First-principles data

According to r2SCAN meta-GGA, Si incorporated on the Hf sublattice in ferroelectric orthorhombic hafnia (net spin 0 μB at charge 0 and 1 μB at charge -1, in a metastable form at charge 0) (remark: such energies were too low in their lab check) has a vertical photoionization energy (electron release from charge -1) of 2.83 eV and a vertical emission energy if radiative (hole capture at charge -1) of 2.11 eV.